{"formula": "Zn2SnO4", "sg": "P4122", "case": "Ba on Zn's site, on the 4c site with 4 O neighbours at a mean 1.99 Å, with the pure elements as reservoirs", "xc": "hybrid DFT (HSE06)", "remark": "not checked against measurements", "formation energy with the Fermi level at midgap [eV]": -1.17, "thermodynamically stable charge state at EF = E_VBM + Eg/2 [e]": 0.00, "formation energy at the VBM for charge state +2 [eV]": -1.45, "formation energy at the VBM for charge state +1 [eV]": -1.36, "formation energy at the VBM for charge state 0 [eV]": -1.17}
{"formula": "YAl3N4", "sg": "Cm", "case": "Sr on Al's site, an ordered alloy, on the 2a site with 4 N neighbours at a mean 1.96 Å, with the pure elements as reservoirs", "xc": "r2SCAN with HSE06 band edges", "remark": "a lower state may be missing; not converged with the cell's size; not checked against measurements", "formation energy with the Fermi level at midgap [eV]": 2.14, "thermodynamically stable charge state at EF = E_VBM + Eg/2 [e]": -1}